Calculated properties

- AlZrPd₂ [P6₃/mmc]: r2SCAN Pd-4d N(E_F) per eV per Pd atom 0.16, Zr-4d N(E_F) per eV per Zr atom 1.13, Al-3p N(E_F) per eV per Al atom 0.85
- Sc₈C₃O [R3̄m]: r2SCAN formation energy -1.00 eV/atom
- Cr₄V₃Nb [P4/mmm]: r2SCAN unscreened Drude plasma energy 5.66 eV, minimum unscreened plasma energy over polarizations 5.57 eV, lowest plasmon energy 10.46 eV, solar-weighted absorptance of an optically thick sample 42 %, visible light transmittance of a 10 nm film 14 %, width of the hyperbolic frequency range 0.00 eV
- IrLiK₂H₆ [P3̄m1]: r2SCAN m_e* (DOS) 1.9 m0, CB effective density of states at 300 K 6.6e+19 per cm³, spacing of the two lowest CBs 0.65 eV, m_h* 39 m0, effective hole mass for density of states calculations 41 m0, hole effective density of states (Nv) at 300 K 6.7e+21 per cm³
- In₄Zn₂Ba₃ [C2/m]: r2SCAN mean atoms-in-molecules (AIM) basin volume for Ba 29.2 Å3, mean atoms-in-molecules (AIM) basin volume for Zn 27.7 Å3, mean atoms-in-molecules (AIM) basin volume for In 34.7 Å3
- Na₄PoSe [P4/mmm]: r²SCAN+rVV10 shifted to the HSE06 gap calculated energy difference ΔE (absorption onset minus band gap) 0.10 eV, direct absorption onset at α = 10 μm⁻¹ 3.52 eV, direct absorption coefficient at 589 nm 0.00 per μm, theoretical maximum power conversion efficiency of a 0.5 μm thick solar cell from direct absorption 16.6 %
- ZrPdSe₂ [P2₁/c]: r²SCAN+rVV10 electron effective mass m* 1.20 m0
- Hf₂GdLaO₇ [Imma]: r2SCAN ΔE to next VB (same spin) 0.00 eV
- quaternary Heusler CoFeMnSi: r2SCAN plasma frequency ω_p 1.46 eV, square root of the mean-square Fermi velocity 1.85 ×10⁵ m/s, bulk resistivity × electron mean free path 48.5 ×10⁻¹⁶ Ω m², current spin polarisation P 100 %
- Ni₂Co [I4₁/amd]: r2SCAN mean atoms-in-molecules (AIM) basin volume for Co 10.3 Å3, mean atoms-in-molecules (AIM) basin volume for Ni 10.7 Å3
- zinc orthoarsenite [Pbam]: r2SCAN average Bader charge of Zn 1.36 e, average Bader charge of As 1.78 e, average Bader charge of O -1.27 e
- SnSrBaGe [Amm2]: r2SCAN shear modulus 22.5 GPa, Young modulus 55.4 GPa, Poisson ratio (ν) 0.23, density 5.03 g cm⁻³, hydrostatic bulk modulus 34.0 GPa, universal elastic anisotropy index 0.44
- FeLa₄Si [P1̄]: r2SCAN magnetic polarization J 0.12 T, spin polarisation at the Fermi level 3 %
- Ag₃PtSr₂ [Cm]: r2SCAN interband part of Im ε(ω) at a photon energy of 0.5 eV 50, interband part of Im ε(ω) at a photon energy of 0.75 eV 24, interband part of Im ε(ω) at a photon energy of 1 eV 17, interband part of Im ε(ω) at a photon energy of 1.25 eV 15, interband part of Im ε(ω) at a photon energy of 1.5 eV 14, interband part of Im ε(ω) at a photon energy of 2 eV 17
- Sc6SbSe3 [P21/m]: r2SCAN N(E_F) 0.61 per eV per atom
- InMn₂Na₃Se₆ [C2/m]: r2SCAN Mn–Se nearest-neighbor distance 2.63 Å, In–Se nearest-neighbor distance 2.74 Å, Na–Se nearest-neighbor distance 2.93 Å
- SnAg₆Ca₁₂ [Im3̄], 119Sn Mössbauer parameters: r2SCAN chemical isomer shift of tin relative to SnO₂ or CaSnO₃ 1.81 mm/s, nuclear quadrupole splitting of Sn 0.00 mm/s
- ZrCu₂Na₂Se₄ [C2/m]: r2SCAN mean atoms-in-molecules (AIM) basin volume for Na 9.9 Å3, mean atoms-in-molecules (AIM) basin volume for Cu 13.6 Å3, mean atoms-in-molecules (AIM) basin volume for Zr 13.5 Å3, mean atoms-in-molecules (AIM) basin volume for Se 32.0 Å3
- BaSrAuN [Cmcm]: r²SCAN+rVV10 hydrostatic pressure coefficient of the energy gap -9.1 meV/GPa, calculated band gap volume deformation potential 0.44 eV, calculated volume deformation potential of the minimum direct band gap 0.51 eV, hydrostatic bulk modulus 48.7 GPa
- SnCo₆Sc₁₂ [Im3̄]: r2SCAN 3d-projected electron count per Sc site in the occupied bands 1.9, occupied Sc 3d band center relative to the Fermi level -1.50 eV, 3d-projected electron count per Co site in the occupied bands 8.0, occupied Co 3d band center relative to the Fermi level -1.92 eV, 5s-projected electron count per Sn site in the occupied bands 1.4, occupied Sn 5s band center relative to the Fermi level -7.79 eV
- AgSbS [Pnma]: r²SCAN+rVV10 shifted to the HSE06 gap calculated energy difference ΔE (absorption onset minus band gap) 0.32 eV, direct absorption onset at α = 10 μm⁻¹ 1.71 eV, direct absorption coefficient at 589 nm 17 per μm, theoretical maximum power conversion efficiency of a 0.5 μm thick solar cell from direct absorption 20.5 %
- ZnAgIrLa₂ [P2₁/m]: r2SCAN La-5d N(E_F) per eV per La atom 0.84, La-4f N(E_F) per eV per La atom 0.083, Ir-5d N(E_F) per eV per Ir atom 0.21, Ag-4d N(E_F) per eV per Ag atom 0.038, Zn-3d N(E_F) per eV per Zn atom 0.007
- GeAs2Se4 [R-3m]: r²SCAN+rVV10 4p-projected electron count per Se site in the occupied bands 4.3, occupied Se 4p band centre relative to the VBM -3.22 eV
- Ni₂TeO₆ [P4₂/mnm]: r²SCAN+U mean atoms-in-molecules (AIM) basin volume for Ni 7.5 Å3, mean atoms-in-molecules (AIM) basin volume for Te 8.7 Å3, mean atoms-in-molecules (AIM) basin volume for O 11.2 Å3